[HSE06 hybrid DFT] beta-silicon carbide, (V(C) + H(i)) complex, 3C polytype, charge 0, spin 1/2, about C2v symmetry, nucleus: Si with 3 C at 1.88 to 1.97 Å, 3.18 Å from the atom with the most spin, mean of 2 alike (remark: the isotropic part lacks core polarization): isotropic hyperfine constant a(²⁹Si) = 8.89 MHz, anisotropic ²⁹Si hyperfine constant b (A∥ = a + 2b) = 1.15 MHz
[rev-vdW-DF2] bare Mo(110) surface, ordered monolayer of the phosphonic acid C10H6F17O3P (R-PO(OH)2 → RPO3H* + ½ H2, R = 1H,1H,2H,2H-perfluorodecyl), Γ = 3.58 molecules nm⁻², 1/cell (remark: this kind of calculation missed its lab check; such changes were mostly too negative): work function shift ΔΦ on coating = -0.32 eV
[r²SCAN on HSE06 geometries] Si2N2O (space group Cmc21), Ti on Si's site, charge -2, spin 1, about C1 symmetry, nucleus: Ti with 1 O at 1.91 Å and 3 N at 2.05 to 2.08 Å, part of the defect and with the most spin (remark: transition-metal guests' couplings missed their lab check; this charge is never the stable one; the ground state is unsure; much of the isotropic part may be the PAW potential's error; the orbital term is left out, and may be large; in a test radical the isotropic part was over 25% off the all-electron value): ⁴⁷Ti isotropic hyperfine coupling constant = 14.3 MHz
[HSE06 hybrid DFT] O vacancy with added H near the amorphous Al2O3/amorphous InGa3Zn2O8 interface, d_int = 2.6 Å (in a-InGa3Zn2O8, from interface #1) (remark: one site in one model; includes a wider rearrangement of the stack; a lower structure may be missing; the passivant doesn't stay bonded at the defect; not checked against measurements): binding energy relative to interstitial H 5.5 Å into amorphous InGa3Zn2O8, bound positive, Fermi level at the amorphous InGa3Zn2O8 valence band edge = -0.42 eV, binding energy relative to interstitial H 5.5 Å into amorphous InGa3Zn2O8, bound positive, midgap Fermi level of amorphous InGa3Zn2O8 = -0.42 eV
[HSE06 hybrid DFT] β-silicon nitride, Bi(Si) defect: r_min(Bi–N), charge state q = +1 = 2.00 angstrom, off-centre displacement of the Bi atom at charge +1 = 0.12 angstrom, r_min(Bi–N), charge state q = -1 = 2.13 angstrom, off-centre displacement of the Bi atom at charge -1 = 1.84 angstrom, r_min(Bi–N), charge state q = -2 = 2.17 angstrom, off-centre displacement of the Bi atom at charge -2 = 2.01 angstrom
[ωB97X-D3(BJ)] the product complex of the gas-phase silylation Rh(CH2CHCH2)3 + SiH2Cl2 → Rh(CH2CHCH2)2(SiHCl2) + CH3CHCH2, singlet: H–C separation for the bond created by the reaction = 1.10 angstrom, bond order (Mayer) of the H–C bond formed on going from reactants to products = 0.96
[r²SCAN+rVV10] F-substituted rutile TiO2(110) (initially bare, 1.7 O/nm² replaced, 2 F per O), simulation cell with a 1.15 nm² cross-section parallel to the surface (remark: a rebuilt layer, which a real surface needn't reach; sensitive to the slab's thickness): initial-state mean Bader charge of the surface titanium atoms that go on to bond 1 added F = 2.33 e, mean atoms-in-molecules (AIM) Bader charge after the modification for surface Ti having 1 added F in its coordination shell = 2.38 e, initial mean bond distance to back-bonded O neighbors, intact bonds, for surface Ti that takes up 1 added F = 1.980 angstrom, mean d(Ti–O) of intact back bonds, post-modification, surface Ti with 1 added F = 1.966 angstrom
[r²SCAN+rVV10 + transition-state theory with a kT/h prefactor] regular Si-O bond near the interface of SiO2 on the polar faces of Al0.25Ga0.75N, 1.6 Å into the amorphous SiO2 from interface 1, the metal face, (0001), of Al0.25Ga0.75N against SiO2, total charge 0, reaction: Si-O + H2 → Si-H + H-O (remark: one path at one site in one model; may include a change elsewhere in the stack; not checked against measurements): common logarithm of the forward rate coefficient in s⁻¹, with zero-point correction, at 125 °C = -3.8, common logarithm of the forward rate coefficient in s⁻¹, with zero-point correction, at 400 °C = 3.3, log10 k_−1 (k_−1 in s⁻¹, reverse step, ZPE-corrected) at 125 °C = -5.4, log10 k_−1 (k_−1 in s⁻¹, reverse step, ZPE-corrected) at 400 °C = 2.3
[HSE06 hybrid DFT] diamond cubic silicon, Tc(Si) defect, charge +1, spin 1, about Td symmetry, nucleus: Si with 3 Si at 2.36 Å and 1 Tc at 2.42 Å, 2.42 Å from the atom with the most spin, mean of 4 alike (remark: not fully relaxed): net spin within the atom's Voronoi cell = -0.027 electrons, PAW-sphere s spin population of the atom = -0.007 electrons, local p-channel spin population (PAW-sphere projection) = -0.033 electrons, atomic d spin population ρ_d (PAW sphere) = 0.008 electrons
[HSE06 (relaxed in HSE06)] molecular N2 interstitial defect in a-Ga2O3, E_F at the CBM, relative to N2 gas (remark: a learned potential made the glass; not checked against measurements; without dispersion): formation energy SD over void-adjacent sites (net charge 0) = 0.60 eV
[transition-state theory on rev-vdW-DF2//r²SCAN+rVV10] clean GaN(11-20) surface, reaction GaCl3(g) → GaCl2* + Cl* (dissociative adsorption; GaCl2 goes to the Ga atom and Cl to the N atom) at two bonded surface atoms (bare Ga and bare N), cell cross-section 1.14 nm² parallel to the surface (remark: r2SCAN+rVV10 missed its lab check on barriers; a lower path may exist; its electronic state is in doubt): base-10 logarithm of the per-site rate (s⁻¹, per free site) of barrier crossing from the gas at 1 Torr and 900 °C = 0.4, base-10 logarithm of the per-site rate (s⁻¹, per free site) of barrier crossing from the gas at 1 Torr and 1100 °C = 0.6, log10 of the surface reaction rate constant in s⁻¹, starting from the adsorbed state, at 700 °C = -1.5, log10 of the surface reaction rate constant in s⁻¹, starting from the adsorbed state, at 900 °C = 1.1, log10 of the surface reaction rate constant in s⁻¹, starting from the adsorbed state, at 1100 °C = 2.9
[r2SCAN meta-GGA] amorphous 5:1:3 indium-gallium-zinc oxide, In atom (bonded to 6 O; to 5 O without the defect; 3.31 Å from the defect) at interstitial H (charge -1; as H on metal; nearest metals In at 1.8 Å, In at 2.1 Å, Zn at 2.3 Å, In at 3.2 Å and In at 3.3 Å) (remark: not checked against measurements; a learned potential made the glass; usually not the lowest form at this charge; includes a lasting rearrangement of the glass; without the cell's charged background, about 0.2 eV higher per unit of positive charge; with the core hole its sign may differ): In 1s binding energy shift in the initial-state approximation, relative to the In mean in the pristine film = 0.03 eV, In 1s BE shift (initial state only, same atom, defective minus pristine) = -0.02 eV
[r2SCAN meta-GGA] Ru (ruthenium) (space group #194), diffusion of interstitial boron, at the highest-energy saddle point for 3D diffusion, B coordinated by 6 Ru (remark: rough, from a coarse k-mesh): relaxation volume = 11.6 Å^3
[r2SCAN meta-GGA] Ti (titanium) (space group #194), O trapped at a vacancy, exposed to H2O and H2 at 1 bar each, equilibrium vacancy population, compound formation suppressed (remark: not checked against measurements; a site further from the vacancy may bind it more; beyond the dilute limit, so only a formal value): log10 of the equilibrium concentration of dissolved O in atoms per host atom at 100 °C = 17.5, log10 of the equilibrium concentration of dissolved O in atoms per host atom at 400 °C = 9.1, log10 of the equilibrium concentration of dissolved O in atoms per host atom at 800 °C = 5.4
[optB88-vdW//rev-vdW-DF2] adsorbed C2H4 on the Ni-terminated (100) surface of δ-Ni2Si (axis convention b < a < c) (remark: the same calculation in rev-vdW-DF2 missed its lab check): surface binding energy of the adsorbate, E_b (negative if bound) = -1.32 eV, E_form using CH4 gas and H2 gas as references = 1.00 eV
[HSE06 on r²SCAN geometries] amorphous 1:1:2 indium-gallium-zinc oxide, Zn atom (bonded to 4 O at 1.89 to 2.13 Å), defect-free, melt-quenched sample 3 (remark: such values missed their lab check; a learned potential made the glass): nuclear quadrupole coupling constant C_Q of ⁶⁷Zn = 25.0 MHz
[ωB97M-V/SMD//B3LYP-D4] the aqueous cleavage of the Si-N bond of Si(NH2)2(OH)-NHSiH3 (a cluster model of silicon nitride) by water (helped by H3PO4), 3 further explicit waters, etchant at 1 mol/L, associative path (remark: this method missed its lab check): E_el(reactant complex) − E_el(separated reactants) = -76.0 kJ mol⁻¹, electronic energy change from the separated reactants to the first intermediate (adduct) = -124.4 kJ mol⁻¹, electronic energy of the transition state involving 2 hydrogen transfers (TS2) referenced to the infinitely separated reactants = -105.2 kJ mol⁻¹, relative electronic energy of the second intermediate (adduct, separated reactants set to zero) = -145.5 kJ mol⁻¹, electronic energy at the third saddle point (forming Si···O bond) with the separated reactants taken as zero = -103.3 kJ mol⁻¹, electronic energy ΔE of the third reaction intermediate (adduct) measured from the separated reactants = -127.2 kJ mol⁻¹
[r²SCAN-D4//ωB97X-D3(BJ)] gaseous MoOCl, name: chlorooxomolybdenum (remark: not checked against measurements; a ground state's spin is unsure): adiabatic EA = 1.26 eV, anion vertical electron detachment energy (VEDE) = 1.28 eV
[HSE06 (partly with r²SCAN force constants) + T-matrix and Boltzmann transport] ZnInGaO4 (space group R3m), vacancy on O's site, ordered model, (1 Ga + 3 In)-coordinated O site, neutral, 1e20 defects/cm³, 300 K, relaxation-time approximation (remark: the same calculation in r2SCAN missed its lab check; the real, disordered material conducts heat much less well; a lower structure may have been missed; this charge state may not be the stable one): phonon frequency at 50% cumulative lattice thermal conductivity = 1.3 THz, phonon mean free path (MFP) at which cumulative κ reaches 50% of the total = 210 nm
[DFT (PBEsol)] W (space group Im-3m), interstitial He at the 1/2⟨111⟩ 71° mixed dislocation, Burgers vector 1/2⟨111⟩, line along ⟨111⟩, glide plane (110), one defect per 8.2 Å of line: distance between He and its closest neighboring atom in the bulk = 1.88 angstrom, Löwdin charge of He in the bulk = 0.25 e
[r²SCAN on r²SCAN+rVV10 geometries] OH-terminated amorphous Al2O3 (7.2 OH nm⁻²), Si atom (in I3Si; bonded to 3 I, and to O of the surface) of reacted SiI4 (split into I3Si (on O) and I (with no bond to the surface)), coverage 0.90 × 10¹⁴ cm⁻² (remark: one small patch, and a learned potential made the glass; the surface is metastable, as it has a lower form; other products may be lower): ground-state Bader charge of Si = 2.26 e, Bader charge on core-ionised Si, counting the hole's positive charge = 1.03 e, adsorbate's uptake of Bader electrons in response to core ionisation (overstates the charge transfer) = 0.25
[transition-state theory on HSE06-D3(BJ)//r²SCAN+rVV10] amorphous SiO2 surface with an OH density of 4.1 nm⁻², TiCl4 adsorbed on a full inhibitor layer of bis(dimethylamino)dimethylsilane (bound by SiMe2(NMe2)2 + H* → SiC4H12N* + C2H7N; 2.1 per nm²), 1.45 nm² supercell, gas pressure 10 Pa (remark: not checked against measurements; one patch of a glass that a learned potential made; the slab has a lower form; with estimated vibrations): log10 θ_eq of the intact molecule at 250 °C, neglecting reactions = -7.2
[ωB97X-D3(BJ)] gaseous TiCl3⁻, triplet, anion of: titanium trichloride: Ti Hirshfeld charge = 0.16 e, least positive Hirshfeld partial charge among the chlorine atoms = -0.40 e, most positive chlorine Hirshfeld atomic charge = -0.37 e, Hirshfeld N_α − N_β for the Ti atom = 1.88, least positive Hirshfeld spin population of any chlorine atom = 0.02, maximum Hirshfeld spin population ρ_s(Cl) = 0.05
[DD-PBE0 + transition-state theory with r²SCAN prefactors] missing oxygen atom in amorphous In-Ga oxide with an In-to-Ga atomic ratio of 1:2, 180-atom model no. 2 (remark: a learned potential made the glass; not checked against measurements; corrected for the glass's own relaxation): lg(D / cm² s⁻¹) at 100 °C for q = +2 = -22.5, lg(D / cm² s⁻¹) at 200 °C for q = +2 = -18.0, lg(D / cm² s⁻¹) at 300 °C for q = +2 = -15.1, lg(D / cm² s⁻¹) at 400 °C for q = +2 = -13.1